DFT results

Crystal	Space group	Case	Functional	Result
Ni2CuAl3	#11	Cu(Ni)^{0} defect (site 2 of 2), simulation box of 24 atoms	HISS	density of states within about 0.4 eV of the Fermi level 0.196 states/eV per atom
Nb3Cr	#225	Nb(Cr)^{0} defect, 32-atom cell, Nb-rich growth conditions	r2SCAN	defect formation energy 0.17 eV